First-principles data

| compound | space group | system | method | remark | result | experimental value |
|---|---|---|---|---|---|---|
| orthorhombic ordered Sn0.5Si0.5O2 | No. 65 | (010) face, 12.9 Å film | HSE06@PBE | - | theoretical band gap Eg 3.25 eV | - |
| Heusler Co2FeGe | No. 225 | neutral Ge vacancy defect, 32-atom cell | GGA-PBEsol | - | average outward movement of the atoms coordinating the defect site -0.045 angstrom; maximum host-atom displacement 0.045 angstrom | - |
| tetragonal ReSTe | No. 119 | neutral S on the Re site, 24-atom cell, from the pure elements | DFT-LDA | doubtful: it includes the strain energy of another functional's geometry | E_f 2.31 eV | - |
| hcp Ni | P63/mmc | (0001) surface, 16.1 Å film | r²SCAN | doubtful: it includes the strain energy of another functional's geometry | surface energy σ 2.01 J/m² | Ni (Fm-3m): mean surface energy = 1.9 J/m² (at high temperature, weighted wire creep) |